hydroxylated MgO(111), with 13.1 bridging OH per nm², band of the O-H stretch of weakly hydrogen-bonded OH bonded to Hf and three Mg (2 modes per cell) at the reacting site after the step O-H* + HfCl4 → O-HfCl3* + HCl, simulation cell of 0.9 nm² by DFT-PBEsol (remark: such values missed their lab check in r2SCAN+rVV10; the product may have lower forms) → harmonic wavenumber (intensity-weighted mean) 3543 cm-1
freestanding Hf$_{0.5}$Zr$_{0.5}$O$_2$ membrane with (011) faces and 8 cation layers, derived from the polar oIII polymorph (Pca2_1), polar axis c, Hf and Zr in alternate planes, with 1 × (O replaced by NH) on each face per 37 Å² cell, faces named by its polarization as cut by one-shot HSE06 on r2SCAN+rVV10 orbitals and geometries (remark: not checked against measurements; the film left that phase as it relaxed, and what it became depends on the search; sensitive to the arrangement of H; the k-mesh can miss a band edge) → ionisation energy (polarization's positive face) 6.03 eV, ionisation energy (polarization's negative face) 6.06 eV, electron affinity (polarization's positive face) 1.24 eV, electron affinity (polarization's negative face) 1.27 eV, calculated band gap (counting any surface states) 4.79 eV
Ti-doped InGaZnO$_4$ (R3m, 25% of Ga sites substituted, 3.1×10²¹ cm⁻³), Ga and Zn on separate crystal planes, periodically arranged neutral dopants, cell fixed to the undoped r2SCAN one, spin-orbit interaction omitted by TASK on r2SCAN geometries (remark: not checked against measurements; dopant states pin the Fermi level, so the carrier count is an estimate) → share of the conduction band edge on Ti 1.4 %, spin splitting of the conduction band edge (minority minus majority) 0.028 eV
H-terminated Si(100)-(2×1), one H per surface dimer atom, reaction Si-H* + RuCpEt(CO)2 → Si-Et* + RuH(C5H5)(CO)2 (RuCpEt(CO)2 = dicarbonyl(cyclopentadienyl)(ethyl)ruthenium), supercell area of 1.18 nm² by rev-vdW-DF2//r2SCAN+rVV10 (remark: r2SCAN+rVV10 missed its lab check on barriers; a lower path may exist) → activation barrier (from the adsorbed state) 1.97 eV, transition-state energy (relative to the separated reactants) 1.48 eV